[r2SCAN+rVV10] monoclinic Bi2AsS2 in #12: layer electron affinity = 3.31 eV, layer thickness between outermost nuclei = 2.76 Å, layer spacing in the crystal = 5.42 Å, shortest contact between layers = 3.30 Å
[r2SCAN meta-GGA] rutile tin dioxide, (N(O) + F(O)) complex: metastable transition level above valence band (+4/+3) = -0.42 eV
[r2SCAN meta-GGA] orthorhombic ZrNb5 in #65, (010)-oriented surface, top layer 2 Nb, then 2 Nb: work function = 3.53 eV
[r2SCAN with HSE06 band edges] wolframite-type magnesium molybdate, H(i) (remark: further charges may be stable): zero phonon line (hole capture at charge 0) = 3.06 eV, relaxation energy (hole capture at charge 0) = 0.85 eV, mean phonon energy (hole capture at charge 0) = 84 meV, lower bound on the Huang Rhys factor (hole capture at charge 0) = 10.1, classical barrier to nonradiative capture (hole capture at charge 0) = 1.45 eV, emission peak if radiative (hole capture at charge 0) = 2.21 eV
[HSE06 hybrid DFT] tetragonal Ga2SiS in #122, F(S): transition level above valence band (+1/-1) = 1.10 eV, transition level below conduction band (+1/-1) = 1.01 eV
[r2SCAN with HSE06 band edges] c-silicon, Ti(i), in the growth limit that most favours this defect (remark: further charges may be stable): formation energy with Fermi level at valence band top (charge +3) = 2.37 eV, formation energy with Fermi level at valence band top (charge +2) = 1.97 eV, formation energy with Fermi level at valence band top (charge +1) = 2.18 eV
[r2SCAN+rVV10] rhombohedral ThHTeBr in #160: energy above hull = 0.0 meV/atom, cohesive energy = 4.57 eV/atom, density = 6.94 g/cm³, formation energy with spin-orbit coupling = -1.398 eV/atom
[HSE06 hybrid DFT] orthorhombic vanadyl arsenate (VO(AsO4)) in #62, (101)-oriented surface, top layer O, then V, from the bulk band edges: electron affinity = 5.80 eV
[HSE06 hybrid DFT] monoclinic hafnium oxide, (O(i) + W(Hf)) complex (remark: W_Hf–O_i(+2) is lower with its parts further apart): binding energy (positive if they attract) (W_Hf(+2) + O_i(0) → W_Hf–O_i(+2)) = -0.24 eV
[r2SCAN with HSE06 band edges] BaMgAsF in P4/nmm, La on Ba's site, in the growth that favours it most (remark: further charges may be stable): formation energy with Fermi level at valence band top (charge +1) = -1.22 eV
[r2SCAN with HSE06 band edges] cubic Sr2CoTaO6 in #225, W(Ta) (remark: further charges may be stable): unpaired electrons (charge +1) = 0.00, unpaired electrons (charge 0) = 1
[r2SCAN+rVV10 with HSE06 band edges] monoclinic zirconium molybdate (ZrMo2O8) in #12, Mo(i) (remark: further charges may be stable): transition level above valence band (+6/+5) = 1.38 eV, transition level below conduction band (+6/+5) = 2.91 eV, transition level above valence band (+5/+4) = 1.99 eV, transition level below conduction band (+5/+4) = 2.30 eV, transition level above valence band (+4/+3) = 2.62 eV, transition level below conduction band (+4/+3) = 1.67 eV
[r2SCAN meta-GGA] beta-quartz silica, (11-20)-oriented surface, top layer a half-occupied layer of Si, then 2 O: surface energy = 1.00 J/m2 [experimental value: SiO2 (quartz, P3121): surface energy 0.76 J/m² (single crystal, (11-20) face, 298 K, double cantilever cleavage)]
[r2SCAN with HSE06 band edges] rhombohedral K2Cd(SeO3)2 in #166, Ba(K), in the growth limit that most favours this defect (remark: further charges may be stable): formation energy with Fermi level in mid gap = 0.83 eV
[r2SCAN+rVV10] trigonal SrCa2Bi2 in #164, (10-11)-oriented surface, top layer Ca, then Bi, from the bulk band edges: ionization potential = 3.41 eV
[r2SCAN meta-GGA] marcasite-type RuTe2 in Pnnm, (010) surface, ending in Te over Ru: tensile surface stress averaged over directions = 0.4 N/m
[HSE06 hybrid DFT] scheelite SrWO4 in I41/a, N on O's site: transition level above valence band (+3/+2) = 0.93 eV, transition level below conduction band (+3/+2) = 5.11 eV, transition level above valence band (+2/+1) = 1.81 eV, transition level below conduction band (+2/+1) = 4.24 eV, transition level above valence band (+1/0) = 1.88 eV, transition level below conduction band (+1/0) = 4.17 eV
[r2SCAN on a learned potential's paths] corundum-type Mg4Ta2O9, Mg interstitial migration, ion charge: 2, path: the easiest: migration barrier = 2.14 eV
[r2SCAN meta-GGA] tetragonal Be2GeSiAs4 in #82, neutral Vac(Ge), in the germanium-rich limit (remark: ends as As on Ge's site beside a vacancy of As): change of net moment = 0.0 μB
[HSE06 hybrid DFT] baddeleyite (zirconia), Cd(Zr): transition level above valence band (0/-2) = 1.27 eV, transition level below conduction band (0/-2) = 3.99 eV
[HSE06 hybrid DFT] Li2AgSb in F-43m, (331) surface, ending in half a plane of Li over Li and Sb, from the bulk band edges: electron affinity = 2.58 eV
[r2SCAN+rVV10 with HSE06 band edges] monoclinic Cs3Pr2PmS6 in #12, Vac(Pr) (remark: further charges may be stable; 4f levels left out): transition level above valence band (+3/+1) = 0.64 eV, transition level below conduction band (+3/+1) = 2.37 eV, transition level above valence band (+1/-1) = 1.28 eV, transition level below conduction band (+1/-1) = 1.72 eV, transition level above valence band (-1/-2) = 1.31 eV, transition level below conduction band (-1/-2) = 1.69 eV
[HSE06 hybrid DFT] monoclinic silver chromium thiophosphate (AgCrP2S6) in #13: theoretical layer band gap = 2.47 eV
[r2SCAN+rVV10] monoclinic AuSe2Br in #8: volume = 25.1 Å³/atom